Simulation summary

Mg2Hg4STe5 [P3m1] by DFT-PBEsol => E_f -0.38 eV/atom
monoclinic Mo10AlSn [#12] by r2SCAN+D3(BJ)-ATM => E_f 0.07 eV/atom
rhombohedral Hf3N4 (hafnium(IV) nitride) [#166] by hybrid DFT (HSE06) => calculated VBM–CBM gap 2.03 eV [measured: Hf3N4 (cubic Th3P4 type, I-43d): band gap 1.8 eV (nearly direct; spectroscopy combined with theory, soft X-ray spectroscopy)]
Rb3KI4 [Cmmm] by DFT (r2SCAN) => volume 49.2 Å3/atom
orthorhombic ordered GaP0.6As0.4 [#44] by DFT-PBEsol => average electron effective mass 0.08 m_e
Na2SnCd2Te4 [C2/m] by PET-OMat-S (machine-learned potential) => lowest zone-center optical phonon frequency (negative if imaginary) -30.35 cm^-1
cubic LiCdIrH6 [#216] by DFT-PBEsol => average electron effective mass 0.54 m_e
orthorhombic NaLi5TePo2 [#44] by DFT (r2SCAN) => avg. distance from Li to its 4 NNs 2.924 angstrom
cubic NaAg3ZrSe4 [#215] by PET-OMAD-S (machine-learned potential) => vL (polycrystal) 2.954 km/s, vt (polycrystal) 1.271 km/s, Debye temperature from elastic constants 142.8 K
tetragonal TiWAl [#107] by optB88-vdW => density of states N(E) averaged over approximately EF ± 0.2 eV 1.093 states/eV per atom, mean carrier speed at the Fermi energy 2.236 10⁵ m/s, stiffness matrix element C11 190.7 GPa, stiffness matrix element C12 193.9 GPa, stiffness matrix element C13 116.6 GPa, stiffness matrix element C33 216.4 GPa
rhombohedral KCd2BO3BrCl [#146], same cell size and shape as RbCd2BO3BrCl by hybrid DFT (HSE06) => calculated direct gap Eg,dir 4.670 eV
Au [Fm-3m], +1.5% uniaxial strain along [111], other dimensions held by WC => calculated VBM–CBM gap 0.00 eV [measured: unstrained Au (Fm-3m): band gap 0 eV (a metal, no gap)]
SiSeS [P21] by HSE06+D3 => highest Gamma-point phonon wavenumber of the calculated cell 583.1 cm^-1, mixing energy relative to SiS2 and SiSe2 in the P21/c structure 4.848 meV/atom
monoclinic TiTe3 (titanium tritelluride) [#11] by rVV10 => density of states N(E) averaged over approximately EF ± 0.4 eV 0.418 states/eV per atom, Voigt–Reuss–Hill shear modulus 13.19 GPa, E_VRH 35.24 GPa, highest Gamma-point phonon wavenumber of the calculated cell 237.1 cm^-1, Poisson's ratio (Voigt–Reuss–Hill average) 0.336
tetragonal ScAsO4 (scandium arsenate) [#88] by mBEEF => volume 10.6 Å3/atom
monoclinic BaCa3Zn4Ge4 [#12] by HISS => density of states N(E) averaged over approximately EF ± 0.4 eV 0.110 states/eV per atom, mixing energy relative to BaZnGe and CaZnGe in the P63/mmc structure 14.93 meV/atom